formula & system & theory & remark & penetration of the Fermi level into the valence band [eV] & conduction band edge energy measured from the Fermi level [eV] \\
\hline
heavily doped InP (F-43m) with 3.12% substitution of In by Hg ([Hg] = 6.1×10²⁰ cm⁻³) & ordered neutral dopants, r2SCAN+rVV10 lattice parameters of the pristine host, spin-orbit coupling neglected & r²SCAN & not checked against measurements & 0.163 & 1.158 \\